When GePb4C (Cm) is calculated with DFT (LDA), the computed VBM–CBM gap is 0.00 eV.

We ran r2SCAN-L on PdSr2 (I4/mmm, no. 139) and found that its computed VBM–CBM gap is 0.00 eV.

We ran HLE17 on B2PSb (R3m, no. 160) and found that its computed VBM–CBM gap is 0.99 eV.

We ran revM06 on InTlNa2I4 (P2/m, no. 10) and found that its computed VBM–CBM gap is 4.29 eV.

We ran hybrid DFT (HSE06) on Ir3WO8 (Immm) and found that its computed VBM–CBM gap is 0.00 eV.

When Sc2H2O2SeS (Pm) is calculated with hybrid DFT (HSE06), the computed VBM–CBM gap is 2.73 eV.

We ran hybrid DFT (HSE06) on YScN2 (Pmmn, no. 59) and found that its computed VBM–CBM gap is 0.99 eV.

We ran r2SCAN+D3(BJ) on tetragonal scheelite bismuth vanadate (I4_1/a, no. 88) and found that its computed VBM–CBM gap is 2.38 eV.

When SnSi3 (Cm, no. 8) ((001)-plane biaxial strain: -1.5%) is calculated with DFT (LDA) (remark: doubtful: the gap is so narrow that the bands may be crossed or inverted), the computed VBM–CBM gap is 0.13 eV.

When POFCl2 (P2_1/c, no. 14) (pressure: 8 GPa) is calculated with HSE06+D3(BJ), the computed VBM–CBM gap is 7.29 eV.

We ran M08-SO on Na3ScP2O8 (C2/m) and found that its computed VBM–CBM gap is 9.47 eV.

We ran DFT-PBEsol on YLa3O8 (Cm, no. 8) and found that its computed VBM–CBM gap is 2.37 eV.